Q: What does r2SCAN+SOC give for BiPtTe (P213) (r2SCAN structure) (remark: without dispersion, so weakly bound layers or chains may lie too far apart)?
A: The G/A (ballistic) across (001) is 0.388 ×10¹⁵ S/m², the G/A (ballistic) across (110) is 0.362 ×10¹⁵ S/m² and the G/A (ballistic) across (111) is 0.366 ×10¹⁵ S/m².

Q: What does r2SCAN+SOC give for CsCl-type YRh (geometry optimized at the r²SCAN level)?
A: The G/A (ballistic) across (001) is 0.461 ×10¹⁵ S/m², the G/A (ballistic) across (110) is 0.495 ×10¹⁵ S/m² and the G/A (ballistic) across (111) is 0.510 ×10¹⁵ S/m².

Q: What does r²SCAN give for trigonal barium disilicide (geometry optimized at the r²SCAN level)?
A: The G/A (ballistic) across (0001) is 0.245 ×10¹⁵ S/m², the G/A (ballistic) across (10-10) is 0.281 ×10¹⁵ S/m², the G/A (ballistic) across (11-20) is 0.283 ×10¹⁵ S/m² and the G/A (ballistic) across (10-11) is 0.265 ×10¹⁵ S/m².

Q: What does HSE06 give for ScRhGe (P-62m) (r2SCAN structure)?
A: The G/A (ballistic) across (0001) is 0.750 ×10¹⁵ S/m², the G/A (ballistic) across (10-10) is 0.119 ×10¹⁵ S/m², the G/A (ballistic) across (11-20) is 0.120 ×10¹⁵ S/m² and the G/A (ballistic) across (10-11) is 0.627 ×10¹⁵ S/m².

Q: What does r2SCAN+SOC give for body-centered cubic niobium metal (remark: not checked against measurements)?
A: The G/A (ballistic) across (001) is 1.93 ×10¹⁵ S/m², the G/A (ballistic) across (110) is 1.87 ×10¹⁵ S/m², the G/A (ballistic) across (111) is 1.87 ×10¹⁵ S/m² and the ballistic conductance per area, mean over all planes is 1.89 ×10¹⁵ S/m².

Q: What does r2SCAN+SOC give for zirconium cobalt silicide (ZrCo$_2$Si$_2$) (I4/mmm) (remark: not checked against measurements)?
A: The G/A (ballistic) across (001) is 0.732 ×10¹⁵ S/m², the G/A (ballistic) across (100) is 0.494 ×10¹⁵ S/m², the G/A (ballistic) across (110) is 0.477 ×10¹⁵ S/m², the G/A (ballistic) across (101) is 0.532 ×10¹⁵ S/m², the G/A (ballistic) across (111) is 0.506 ×10¹⁵ S/m² and the ballistic conductance per area, mean over all planes is 0.582 ×10¹⁵ S/m².

Task: estimate the r2SCAN+SOC result for CsCl-type PdAl (geometry optimized at the r²SCAN level).
Answer: G/A (ballistic) across (001) 0.897 ×10¹⁵ S/m², G/A (ballistic) across (110) 0.916 ×10¹⁵ S/m² and G/A (ballistic) across (111) 0.951 ×10¹⁵ S/m²

Q: What does r²SCAN give for intermetallic LiPd$_2$Tl (I4/mmm) (geometry optimized at the r²SCAN level)?
A: The G/A (ballistic) across (001) is 0.836 ×10¹⁵ S/m², the G/A (ballistic) across (100) is 0.456 ×10¹⁵ S/m², the G/A (ballistic) across (110) is 0.523 ×10¹⁵ S/m², the G/A (ballistic) across (101) is 0.578 ×10¹⁵ S/m² and the G/A (ballistic) across (111) is 0.552 ×10¹⁵ S/m².

Q: What does r2SCAN+SOC give for C15 Laves phase BaPd$_2$ (Fd-3m) (geometry optimized at the r²SCAN level)?
A: The G/A (ballistic) across (001) is 0.126 ×10¹⁵ S/m², the G/A (ballistic) across (110) is 0.128 ×10¹⁵ S/m² and the G/A (ballistic) across (111) is 0.133 ×10¹⁵ S/m².

Task: estimate the r²SCAN result for LaNi$_2$AsN (Cmcm) (DFT-r2SCAN optimised structure, a$_0$ < c$_0$ < b$_0$).
Answer: G/A (ballistic) across (001) 0.516 ×10¹⁵ S/m², G/A (ballistic) across (100) 0.547 ×10¹⁵ S/m², G/A (ballistic) across (010) 0.418 ×10¹⁵ S/m², G/A (ballistic) across (110) 0.543 ×10¹⁵ S/m², G/A (ballistic) across (101) 0.541 ×10¹⁵ S/m² and G/A (ballistic) across (011) 0.517 ×10¹⁵ S/m²

Q: What does HSE06 give for CaRhIn (Pnma) (r2SCAN structure, axes b < a < c)?
A: The G/A (ballistic) across (111) is 0.540 ×10¹⁵ S/m².

Task: estimate the r²SCAN result for lithium platinum boride (LiPt$_3$B) (P-62m) (geometry optimized at the r²SCAN level).
Answer: G/A (ballistic) across (0001) 0.919 ×10¹⁵ S/m², G/A (ballistic) across (10-10) 0.349 ×10¹⁵ S/m², G/A (ballistic) across (11-20) 0.339 ×10¹⁵ S/m² and G/A (ballistic) across (10-11) 0.870 ×10¹⁵ S/m²

Q: What does r2SCAN+SOC give for cadmium palladium oxide (CdPd$_3$O$_4$) (Pm-3n) (geometry optimized at the r²SCAN level) (remark: it has a gap, or nearly one, in some functional, so may be no metal)?
A: The G/A (ballistic) across (001) is 0.0583 ×10¹⁵ S/m², the G/A (ballistic) across (110) is 0.0585 ×10¹⁵ S/m² and the G/A (ballistic) across (111) is 0.0592 ×10¹⁵ S/m².

Task: estimate the PBEsol result for Hf3Au2Al (Fd-3m) (r2SCAN structure).
Answer: G/A (ballistic) across (001) 0.247 ×10¹⁵ S/m², G/A (ballistic) across (110) 0.243 ×10¹⁵ S/m² and G/A (ballistic) across (111) 0.245 ×10¹⁵ S/m²

Q: What does LAK give for intermetallic ScZn$_2$ (P6$_3$/mmc) (geometry optimized at the r²SCAN level)?
A: The G/A (ballistic) across (0001) is 0.412 ×10¹⁵ S/m², the G/A (ballistic) across (10-10) is 0.501 ×10¹⁵ S/m², the G/A (ballistic) across (11-20) is 0.504 ×10¹⁵ S/m² and the G/A (ballistic) across (10-11) is 0.491 ×10¹⁵ S/m².

Task: estimate the r2SCAN+SOC result for Heusler Ni$_2$ZrGa (Fm-3m) (geometry optimized at the r²SCAN level) (remark: the lattice has imaginary phonons at 295 K in one or more functionals).
Answer: G/A (ballistic) across (001) 0.682 ×10¹⁵ S/m², G/A (ballistic) across (110) 0.733 ×10¹⁵ S/m² and G/A (ballistic) across (111) 0.784 ×10¹⁵ S/m²